MgZnO2 (space group P3m1)
functional: MACE-MPA-0 (machine-learned potential)
Hill shear modulus: 43.36 GPa
VRH Young's modulus: 116.7 GPa
elastic stiffness c11: 194.4 GPa
elastic stiffness c12: 106.6 GPa
elastic stiffness c13: 90.54 GPa
elastic stiffness c33: 174.0 GPa

SnSi2GeO8 (space group P-1)
functional: rigid-ion Morse (force field)
Hill shear modulus: 137.9 GPa
VRH Young's modulus: 354.2 GPa
maximum zone-centre phonon frequency ω_max of the modelled cell: 971.1 1/cm
mixing energy relative to SnSi3O8 and SnGe3O8 in the C2/m structure: 5.588 meV atom⁻¹
ν_H: 0.284
longitudinal acoustic velocity (polycrystalline average): 9.126 km s⁻¹

In2PAs (space group P-4m2)
functional: GFN1-xTB (tight binding)
Hill shear modulus: 18.97 GPa
VRH Young's modulus: 51.50 GPa
elastic stiffness c11: 90.68 GPa
elastic stiffness c12: 38.82 GPa
elastic stiffness c13: 51.20 GPa
elastic stiffness c33: 77.07 GPa

MgCdCr4Se8 (space group F-43m)
functional: DFT (PBEsol)
Hill shear modulus: 25.01 GPa
VRH Young's modulus: 67.47 GPa
maximum zone-centre phonon frequency ω_max of the modelled cell: 293.8 1/cm
maximum local spin moment: 2.800 μB
mixing energy relative to CdCr2Se4 and MgCr2Se4 in the Fd-3m structure: -0.195 meV atom⁻¹
ν_H: 0.349

Mo2SSe2Te (space group P21/m)
functional: PET-MAD-S 1.6+D3(BJ) (machine-learned potential)
Hill shear modulus: 25.28 GPa
VRH Young's modulus: 61.06 GPa
ν_H: 0.208

Fe2Cu4PtNi (space group Amm2)
functional: PET-OMat-S (machine-learned potential)
Hill shear modulus: 54.66 GPa
VRH Young's modulus: 147.1 GPa
maximum zone-centre phonon frequency ω_max of the modelled cell: 250.2 1/cm
mixing energy relative to Fe6PtNi and Cu6PtNi in the P-6m2 structure: 42.48 meV atom⁻¹
ν_H: 0.345
longitudinal acoustic velocity (polycrystalline average): 4.721 km s⁻¹

Ge3Sn3N8 (space group Pm)
functional: MACE-MPA-0 (machine-learned potential)
Hill shear modulus: 43.76 GPa
VRH Young's modulus: 119.4 GPa
maximum zone-centre phonon frequency ω_max of the modelled cell: 768.2 1/cm

Sn3S2Se4 (space group Cm)
functional: SevenNet-0+D3(BJ) (machine-learned potential)
Hill shear modulus: 14.58 GPa
VRH Young's modulus: 38.60 GPa
ν_H: 0.324

Cd3Hg3Se2STe3 (space group Cm)
functional: Stillinger-Weber (force field)
Hill shear modulus: 20.03 GPa
VRH Young's modulus: 52.80 GPa
maximum zone-centre phonon frequency ω_max of the modelled cell: 319.9 1/cm
mixing energy relative to CdHgSeTe and CdHgSTe in the R3m structure: -0.765 meV atom⁻¹
ν_H: 0.318
longitudinal acoustic velocity (polycrystalline average): 3.295 km s⁻¹

In6As3Sb2P (space group P31m)
functional: PET-OMAD-S+D3(BJ) (machine-learned potential)
Hill shear modulus: 22.03 GPa
VRH Young's modulus: 58.30 GPa
maximum zone-centre phonon frequency ω_max of the modelled cell: 323.1 1/cm
mixing energy relative to In2AsSb and In2AsP in the P3m1 structure: -5.635 meV atom⁻¹
ν_H: 0.323
empirically estimated Vickers hardness: 3.327 GPa

W3S4Se2 (space group Cm)
functional: PET-OMAD-S+D3(BJ) (machine-learned potential)
Hill shear modulus: 52.11 GPa
VRH Young's modulus: 127.3 GPa
ν_H: 0.222

β-tin nitride
functional: PET-MAD-S 1.6+D3(BJ) (machine-learned potential)
Hill shear modulus: 30.08 GPa
VRH Young's modulus: 83.16 GPa
elastic stiffness c11: 145.7 GPa
elastic stiffness c12: 112.1 GPa
elastic stiffness c13: 73.56 GPa
elastic stiffness c33: 260.5 GPa
experimental value: Sn3N4 (γ, spinel, Fd-3m): shear modulus 64 GPa (nanoindentation)

PtAuMg6 (space group P-6m2)
functional: PET-MAD-S 1.6 (machine-learned potential)
Hill shear modulus: 25.39 GPa
VRH Young's modulus: 67.48 GPa
maximum zone-centre phonon frequency ω_max of the modelled cell: 356.5 1/cm

PtPdSi2 (space group Pmn21)
functional: PET-OMAD-S (machine-learned potential)
Hill shear modulus: 64.37 GPa
VRH Young's modulus: 171.8 GPa
ν_H: 0.334
longitudinal acoustic velocity (polycrystalline average): 5.059 km s⁻¹
shear sound speed (polycrystalline): 2.524 km s⁻¹
Debye characteristic temperature from elastic data: 344.2 K

Ag5W3 (space group Im-3m)
functional: EAM (force field)
Hill shear modulus: 71.13 GPa
VRH Young's modulus: 192.3 GPa
elastic stiffness c11: 265.6 GPa
elastic stiffness c12: 192.3 GPa
elastic stiffness c44: 110.7 GPa
maximum zone-centre phonon frequency ω_max of the modelled cell: 220.6 1/cm

Au6CdZrS6 (space group R3)
functional: MACE-MPA-0+D3(BJ) (machine-learned potential)
Hill shear modulus: 13.13 GPa
VRH Young's modulus: 34.58 GPa
elastic stiffness c11: 46.51 GPa
elastic stiffness c12: 26.25 GPa
elastic stiffness c13: 20.91 GPa
elastic stiffness c33: 54.60 GPa